First-principles data

NaCd4As3 (R-3m) by r2SCAN -> nearest neighbours (Cd–As) 2.65 Å, nearest neighbours (Na–As) 3.17 Å
C12H12NaO12Yb (C2221) by r2SCAN+rVV10 -> sizes of spin moments (with spin-orbit coupling, Yb) 0.87 μB, net spin moment (with spin-orbit coupling) 0.92 μB per formula unit